Simulation summary

Q: What does r2SCAN meta-GGA give for tetragonal MnSnN₂ (#122) (remark: not the ground state)?
A: The mass density is 5.872 g/cm^3, the average nearest-neighbor distance is 2.089 Å, the a is 4.868 Å, the lattice constant c is 9.624 Å and the mean Mn-site bond distance (CN = 4) is 2.122 Å.

Q: What does LC-ωPBE give for monoclinic CsRbCu₄V₂S₈ (#6)?
A: The modulus of rigidity (Hill average) is 11.98 GPa, the Hill-averaged Young's modulus is 30.63 GPa, the highest phonon frequency at q = 0 for the cell used in the calculation is 522.1 cm-1, the ν_VRH is 0.278, the v_L (polycrystal) is 3.263 km/s and the shear sound speed (polycrystalline) is 1.810 km/s.

Q: What does DFT (PBEsol) give for monoclinic In₂Ti₂O₇ (#12) (biaxial ε_∥ = -1%, (001) plane)?
A: The wavenumber of the lowest-lying optical phonon at the Brillouin zone centre (negative if imaginary) is 96.30 cm-1.

Task: estimate the r2SCAN meta-GGA result for rhombohedral BaCaBiTaO₆ (#146).
Answer: cell volume per atom 15.0 Å³/atom

Q: What does r2SCAN meta-GGA give for tetragonal SrCaPd₂Si₂ (#99)?
A: The ρλ product along [001] is 37.69 10⁻¹⁶ Ω m².

Task: estimate the optB86b-vdW result for NbNiSi2 (P4/nmm).
Answer: near-Fermi-level density of states (DOS, window half-width ≈ 0.2 eV) 0.697 states/eV per atom, spin polarization around the Fermi energy 0.59 % and largest on-site spin moment 0.147 μ_B

Q: What does HSEsol give for GaBP2 (P-4m2) (+1.6% uniaxial strain along [100], other dimensions held)?
A: The calculated E_g is 1.12 eV.

Task: estimate the DFT (PBEsol) result for L12 titanium trialuminide (#221) (remark: doubtful: two programs disagree under PBEsol).
Answer: resistivity ρ at 300 K 11.0 μΩ-cm
In experiments on TiAl3 (phase not stated), the resistivity is 16.5 μΩ cm (fused sample).